Simulation summary

We ran perturbation theory (r2SCAN) on AgCuSiTe3 in Cc (temperature: 600, bands: hse06, carriers: holes, doping: 19) and found that its electronic relative permittivity εel provided to AMSET is 13.1.

We ran r2SCAN on CsSc2SbO6 in R-3 and found that its V/N is 18 Å³ per atom.